Compound; Symmetry; Method; Result
TiPd2Cu; #139; DFT-r2SCAN; "⟨V_Bader⟩(Ti) 9.5 Å3; ⟨V_Bader⟩(Pd) 17.1 Å3; ⟨V_Bader⟩(Cu) 12.5 Å3"
Ag2CuFeF7; C2/c; r²SCAN+U; "⟨V_Bader⟩(Ag) 19.6 Å3; ⟨V_Bader⟩(Cu) 9.0 Å3; ⟨V_Bader⟩(Fe) 7.1 Å3; ⟨V_Bader⟩(F) 13.1 Å3"
CaNi2Pd; #166; DFT-r2SCAN; "⟨V_Bader⟩(Ca) 12.7 Å3; ⟨V_Bader⟩(Ni) 15.3 Å3; ⟨V_Bader⟩(Pd) 18.9 Å3"
V2MnCo3Ga2; Pn-3m; DFT-r2SCAN; "⟨V_Bader⟩(V) 9.8 Å3; ⟨V_Bader⟩(Mn) 12.2 Å3; ⟨V_Bader⟩(Co) 12.7 Å3; ⟨V_Bader⟩(Ga) 12.5 Å3"
VFe11Si4; R-3m; DFT-r2SCAN; "⟨V_Bader⟩(V) 8.9 Å3; ⟨V_Bader⟩(Fe) 10.8 Å3; ⟨V_Bader⟩(Si) 12.5 Å3"
RbNaMgP2O7; Pna21; DFT-r2SCAN; "⟨V_Bader⟩(Rb) 27.1 Å3; ⟨V_Bader⟩(Na) 9.1 Å3; ⟨V_Bader⟩(Mg) 5.0 Å3; ⟨V_Bader⟩(P) 2.9 Å3; ⟨V_Bader⟩(O) 18.0 Å3"
Cu2MnGe; #123; DFT-r2SCAN; "⟨V_Bader⟩(Cu) 12.4 Å3; ⟨V_Bader⟩(Mn) 11.1 Å3; ⟨V_Bader⟩(Ge) 16.1 Å3"
MgNiRh2; #123; DFT-r2SCAN; "⟨V_Bader⟩(Mg) 4.7 Å3; ⟨V_Bader⟩(Ni) 11.4 Å3; ⟨V_Bader⟩(Rh) 18.6 Å3"